First-principles data

r²SCAN predicts that Pt$_{4}$Rh(10-11) surface (space group R-3m) (9.5 Å film) has an E$_{surf}$ of 2.06 J m-2.
BEEF-vdW gives a substitutional Ge impurity at the Sn site ($\mathrm{Ge_{Sn}}$) in SnMo$_{3}$S$_{6}$Se$_{2}$ (space group P3m1) (1 in 4) (remark: doubtful: it includes the strain energy of another functional's geometry) a substitution energy of -0.09 eV.
GGA-PBEsol gives a neutral Al vacancy (next to 12 Al) in NiAl7 (space group Fm-3m) (64-atom cell) (remark: doubtful) a density of electronic states g(E) within roughly 0.4 eV on either side of the Fermi level of 0.459 states/eV per atom.
LDA gives YbNi2As2 (space group Fmmm) a density of electronic states g(E) within roughly 0.4 eV on either side of the Fermi level of 0.578 states/eV per atom.
HISS predicts that a substitutional Ti impurity at the Ca site ($\mathrm{Ti_{Ca}}$) in cubic calcium metasilicate perovskite (space group Pm-3m) (1 in 8) has a calculated energy gap between occupied and unoccupied states of 4.581 eV, a total spin moment per cell of 2 Bohr magnetons and a maximum atom-resolved spin moment of 1.734 Bohr magnetons.
GGA-PBEsol gives Zn$_{2}$Au$_{2}$ScSr (space group C2/m) an atomic volume of 20.9 Å³ per atom.
MS0 predicts that MnTiSc$_{2}$Si$_{2}$(0 0 1) surface (space group P-4m2) (14.1 Å film) (remark: doubtful) has a net magnetic moment μ of 0.21 μB per atom.
BLYP predicts that SnZr$_{3}$ (space group Pm-3m) has a density of electronic states g(E) within roughly 0.4 eV on either side of the Fermi level of 1.332 states/eV per atom.
r²SCAN predicts that CuPt$_{2}$Co(1 0 0) surface (space group I4/mmm) (7.6 Å film) has an average distance from each atom to its closest neighbor of 2.613 angstrom, a geometric slab thickness excluding atomic radii of 5.843 angstrom and a separation of the closest pair of atoms of 2.599 angstrom.
MS0 gives a substitutional Hg impurity at the Ga site ($\mathrm{Hg_{Ga}}$) in Al$_{4}$Ga$_{2}$AuLa (space group P4/mmm) (1 in 8) a density of electronic states g(E) within roughly 0.4 eV on either side of the Fermi level of 0.238 states/eV per atom.
HSE predicts that WZr$_{2}$Ge$_{2}$(1 0 0) surface (space group P4/mbm) (13.6 Å film) has a calculated E$_{g}$ of 0.00 eV.
rev-vdW-DF2 predicts that Al$_{3}$Rh(0001) surface (space group P6$_{3}$/mmc) (3.9 Å film) has a density of electronic states g(E) within roughly 0.2 eV on either side of the Fermi level of 1.534 states/eV per atom.
GGA-PBEsol gives HfZn$_{2}$O$_{4}$(0 1 0) surface (space group Pbam) (14.4 Å film) a spectral absorptance of the suspended film at a wavelength of 589 nm of 0.000 % and a spectral absorptance of the suspended film at a wavelength of 193 nm of 22.83 %.
GGA-PBEsol gives L10 IrV(1 0 1) surface (space group P4/mmm) (13.1 Å film) a density of electronic states g(E) within roughly 0.2 eV on either side of the Fermi level of 0.848 states/eV per atom.
PBEsol+DMFT gives Sn substituting for Ga (site 2 of 2) in MnGa2O4 (space group I-4) (1 in 10) a largest long-lived d-shell local moment in the paramagnetic state of 4.836 Bohr magnetons and a highest instantaneous on-site magnetic moment of the d electrons of 4.853 Bohr magnetons.
GGA-PBEsol predicts that Na$_{2}$CsF$_{3}$(0 1 0) surface (space group Immm) (4.6 Å film) has an electron affinity χ of 1.05 eV.
GGA-PBEsol gives a neutral Au-site vacancy ($\mathrm{V_{Au}}$) in AuRu$_{2}$Nb$_{2}$ (space group P4/mbm) (30-atom cell, from the pure elements) an E$_{f}$ of 2.51 eV.
OFR2 predicts that V$_{2}$Ta$_{2}$PbO$_{11}$ (space group R-3m) has an atomic volume of 15.0 Å³ per atom.
HSE12s predicts that the (100) surface of WV2O6 (space group P42/mnm) (9.3 Å film) (remark: doubtful: the run may have ended in a false, metastable or unconverged electronic or spin state) has a maximum atom-resolved spin moment of 1.623 Bohr magnetons.
SOGGA predicts that Sb substituting for W (site 1 of 2) in TaW4N5 (space group Cm) (1 in 12) has a density of electronic states g(E) within roughly 0.4 eV on either side of the Fermi level of 0.250 states/eV per atom.
HSE predicts that copper(I) tetrabromoaluminate (space group C2) has a strong-absorption onset (α = 10 μm⁻¹) of 5.295 eV, a reflectance (589 nm) of 9.910 %, a refractive index at 589 nm of 1.919, an extinction coefficient at 589 nm of 0.000, a refractive index at 193 nm of 2.245 and an extinction coefficient at 193 nm of 0.422.
SG4 gives the (100) surface of Zr2IrZn (space group P21/m) (10.1 Å film) (remark: doubtful: it includes the strain energy of another functional's geometry) an E$_{surf}$ of 1.73 J m-2.
GGA-PBEsol gives In$_{12}$MgCa$_{3}$ (space group P4/mmm) (remark: doubtful) a density of electronic states g(E) within roughly 0.4 eV on either side of the Fermi level of 0.478 states/eV per atom.
HSE gives NiLu(0 1 0) surface (space group Pnma) (4.0 Å film) (remark: doubtful: it includes the strain energy of another functional's geometry) an E$_{surf}$ of 1.34 J m-2.